First-principles data

* Ca2RuAlO6 (Fm-3m): LDA (remark: not the ground state) theoretical bandgap energy 0.00 eV
* CoAg2Cu (P3m1, trigonal): MACE-MPA-0 (machine-learned potential) bulk elastic modulus 112 GPa
* TaNbCrRu (P4mm, tetragonal): PBEsol N(E) within ~0.2 eV of EF 0.434 states/eV per atom, average band velocity magnitude at EF 3.681 10⁵ m/s, Hill-averaged shear modulus GH 95.08 GPa, Young's modulus (Voigt–Reuss–Hill average) 253.4 GPa, elastic stiffness coefficient c11 436.8 GPa, elastic stiffness coefficient c12 159.0 GPa
* Al2TeSe4 (I4/m, tetragonal), Se_{Te}⁰ center, 28-atom cell, chemical potentials of the pure elements: r2SCAN-L formation energy 0.42 eV